Simulation summary

the reaction WBr5(g) + 5/2 H2(g) → W(s) + 5 HBr(g); ωB97M(2) with measured sublimation enthalpies (remark: the same calculation in ωB97M-V missed its lab check); reaction enthalpy ΔH at T = 298 K 0.66 eV